First-principles data

1. BaSrPd2Te2 (Pc): DFT-PBEsol energy of mixing ΔE_mix (reference states: BaPdTe and SrPdTe, both in space group I41md) 6.071 meV/atom
2. BaPd₄Sr₃Te₄ (C2): PBE0 (remark: doubtful: it includes the strain energy of another functional's geometry) energy of mixing ΔE_mix (reference states: BaPdTe and SrPdTe, both in space group I41md) 4.078 meV/atom